First-principles data

HSE06 predicts that a vanadium interstitial defect in zinc-blende Si0.5Ge0.5 (an ordered alloy, charge +1, spin 2, about Td symmetry, nucleus: Si with 4 Ge at 2.40 Å, 6.06 Å from the atom with the most spin, mean of 12 alike) (remark: the ground state is unsure; a mean over unlike nuclei or directions; the isotropic part lacks core polarization) has a principal ²⁹Si hyperfine value (smallest in size) of -1.62 MHz, a principal ²⁹Si hyperfine value (middle in size) of -1.65 MHz and a principal ²⁹Si hyperfine value (largest in size) of -2.05 MHz.